{"formula": "adsorbed GaI₃ on alpha-cristobalite SiO₂(101), 4.9 single SiOH/nm²", "case": "adsorbed as the whole molecule, 0.61 per square nanometre", "xc": "r2SCAN+rVV10", "distortion energy of the surface on adsorption [eV]": 0.39, "molecular deformation energy on adsorption [eV]": 0.22, "interaction energy between the distorted adsorbate and distorted surface [eV]": -1.77, "nonlocal dispersion component of E_ads [eV]": -0.35, "ZPE change on adsorption [eV]": 0.02, "highest-frequency harmonic mode of the adsorbate [cm-1]": 276}
{"formula": "GaEt3 adsorbed on β-Si3N4(0001) with 6.0 F and 6.0 NH per nm²", "case": "adsorbed as the whole molecule, 0.67 per square nanometre", "xc": "r2SCAN+rVV10", "distortion energy of the surface on adsorption [eV]": 0.02, "molecular deformation energy on adsorption [eV]": 0.04, "interaction energy between the distorted adsorbate and distorted surface [eV]": -0.83, "nonlocal dispersion component of E_ads [eV]": -0.49}
{"formula": "AlHMe2 adsorbed on Ru(0001), with a full layer of H in fcc hollows", "case": "coverage 0.99 per nm², intact", "xc": "r2SCAN+rVV10", "remark": "a bond of the surface opens", "distortion energy of the surface on adsorption [eV]": 0.59, "molecular deformation energy on adsorption [eV]": 0.99, "interaction energy between the distorted adsorbate and distorted surface [eV]": -2.83, "nonlocal dispersion component of E_ads [eV]": -0.40}
{"formula": "SiPh(OMe)3 adsorbed on bare RuO2(110)", "case": "adsorbed as the whole molecule, 0.85 per square nanometre", "xc": "r2SCAN+rVV10", "remark": "the slab's magnetism is unchecked; the slab's magnetism is probably much exaggerated; at best metastable, as a reacted form is lower in r2SCAN+rVV10", "distortion energy of the surface on adsorption [eV]": 0.12, "molecular deformation energy on adsorption [eV]": 0.41, "interaction energy between the distorted adsorbate and distorted surface [eV]": -3.24, "nonlocal dispersion component of E_ads [eV]": -0.93}
{"formula": "HBr/NH-terminated TiN(111), NH filling the next N layer", "case": "adsorbed as the whole molecule, 1.08 per square nanometre", "xc": "r2SCAN+rVV10", "remark": "an idealized termination; at best metastable, as a reacted form is lower in r2SCAN+rVV10", "distortion energy of the surface on adsorption [eV]": 0.06, "molecular deformation energy on adsorption [eV]": 0.01, "interaction energy between the distorted adsorbate and distorted surface [eV]": -0.44, "nonlocal dispersion component of E_ads [eV]": -0.15, "ZPE change on adsorption [eV]": 0.03, "highest-frequency harmonic mode of the adsorbate [cm-1]": 2319}
{"formula": "(3-aminopropyl)triethoxysilane adsorbed on Si(100)-(2×1), with one H on each dimer atom", "case": "coverage 0.42 per nm², intact", "xc": "r2SCAN+rVV10", "distortion energy of the surface on adsorption [eV]": 0.02, "molecular deformation energy on adsorption [eV]": 0.01, "interaction energy between the distorted adsorbate and distorted surface [eV]": -0.67, "nonlocal dispersion component of E_ads [eV]": -0.42}
{"formula": "benzene adsorbed on bare Mo(110)", "case": "adsorbed as the whole molecule, 0.89 per square nanometre", "xc": "r2SCAN+rVV10", "distortion energy of the surface on adsorption [eV]": 0.24, "molecular deformation energy on adsorption [eV]": 1.45, "interaction energy between the distorted adsorbate and distorted surface [eV]": -4.49, "nonlocal dispersion component of E_ads [eV]": -0.65}
{"formula": "HF on fluorinated β-phase Ga₂O₃(010) with terminal and bridging F densities of 2.9 and 8.7 nm⁻²", "case": "adsorbed as the whole molecule, 0.73 per square nanometre", "xc": "r2SCAN+rVV10", "remark": "the surface is metastable, as it has a lower form", "distortion energy of the surface on adsorption [eV]": 0.35, "molecular deformation energy on adsorption [eV]": 0.32, "interaction energy between the distorted adsorbate and distorted surface [eV]": -2.04, "nonlocal dispersion component of E_ads [eV]": -0.10, "ZPE change on adsorption [eV]": 0.07, "highest-frequency harmonic mode of the adsorbate [cm-1]": 2099}
{"formula": "ZrCl₄ on the hydroxylated (001) facet of anatase-phase TiO₂ carrying 4.7 terminal OH groups per nm²", "case": "adsorbed as the whole molecule, 0.78 per square nanometre", "xc": "r2SCAN+rVV10", "remark": "the real surface's reconstruction is left out", "distortion energy of the surface on adsorption [eV]": 4.39, "molecular deformation energy on adsorption [eV]": 3.86, "interaction energy between the distorted adsorbate and distorted surface [eV]": -10.12, "nonlocal dispersion component of E_ads [eV]": -0.74, "ZPE change on adsorption [eV]": 0.04, "highest-frequency harmonic mode of the adsorbate [cm-1]": 371}
{"formula": "pyridine adsorbate on a bare Pd(111) slab", "case": "adsorbed as the whole molecule, 0.95 per square nanometre", "xc": "r2SCAN+rVV10", "distortion energy of the surface on adsorption [eV]": 0.17, "molecular deformation energy on adsorption [eV]": 0.75, "interaction energy between the distorted adsorbate and distorted surface [eV]": -3.20, "nonlocal dispersion component of E_ads [eV]": -0.67}
{"formula": "EtOH adsorbed on hydroxylated bixbyite In2O3(111), with 3.4 bridging OH per nm²", "case": "coverage 0.56 per nm², intact", "xc": "r2SCAN+rVV10", "distortion energy of the surface on adsorption [eV]": 0.22, "molecular deformation energy on adsorption [eV]": 0.11, "interaction energy between the distorted adsorbate and distorted surface [eV]": -1.63, "nonlocal dispersion component of E_ads [eV]": -0.27}
{"formula": "HF/GaN(0001) with OH and H₂O on the top-layer Ga atoms in a 3:1 ratio", "case": "adsorbed as the whole molecule, 0.95 per square nanometre", "xc": "r2SCAN+rVV10", "remark": "the slab has an unscreened polarization field; the surface is metastable, as it has a lower form", "distortion energy of the surface on adsorption [eV]": 0.38, "molecular deformation energy on adsorption [eV]": 0.54, "interaction energy between the distorted adsorbate and distorted surface [eV]": -1.88, "nonlocal dispersion component of E_ads [eV]": -0.09, "ZPE change on adsorption [eV]": 0.04, "highest-frequency harmonic mode of the adsorbate [cm-1]": 1561}
{"formula": "atomic O adsorbed on fluorinated wurtzite ZnO(0001), with 5.6 bridging F per nm²", "case": "surface coverage 0.92 /nm²", "xc": "r2SCAN+rVV10", "remark": "the slab has an unscreened polarization field; a bond of the surface opens", "distortion energy of the surface on adsorption [eV]": 1.76, "interaction energy between the distorted adsorbate and distorted surface [eV]": -3.85, "nonlocal dispersion component of E_ads [eV]": -0.09, "ZPE change on adsorption [eV]": 0.09, "highest-frequency harmonic mode of the adsorbate [cm-1]": 849}
{"formula": "NH adsorbed on Si0.5Ge0.5(100)-(2×1), with one H on each dimer atom", "case": "coverage 0.82 per nm², intact", "xc": "r2SCAN+rVV10", "remark": "one random arrangement of the alloy; at best metastable, as a reacted form is lower in r2SCAN+rVV10; a bond of the surface opens", "distortion energy of the surface on adsorption [eV]": 2.10, "molecular deformation energy on adsorption [eV]": 0.01, "interaction energy between the distorted adsorbate and distorted surface [eV]": -4.83, "nonlocal dispersion component of E_ads [eV]": -0.08, "ZPE change on adsorption [eV]": 0.16, "highest-frequency harmonic mode of the adsorbate [cm-1]": 3545}
{"formula": "tetramethylethylenediamine adsorbed on hydroxylated α-Al2O3(0001), with 15.3 bridging OH per nm²", "case": "adsorbed as the whole molecule, 0.73 per square nanometre", "xc": "r2SCAN+rVV10", "distortion energy of the surface on adsorption [eV]": 0.09, "molecular deformation energy on adsorption [eV]": 0.10, "interaction energy between the distorted adsorbate and distorted surface [eV]": -1.37, "nonlocal dispersion component of E_ads [eV]": -0.53}
{"formula": "F adsorbed on the clean m-ZrO₂(1̄11) surface", "case": "surface coverage 0.75 /nm²", "xc": "r2SCAN+rVV10", "distortion energy of the surface on adsorption [eV]": 2.27, "interaction energy between the distorted adsorbate and distorted surface [eV]": -5.41, "nonlocal dispersion component of E_ads [eV]": -0.13, "ZPE change on adsorption [eV]": 0.05, "highest-frequency harmonic mode of the adsorbate [cm-1]": 466}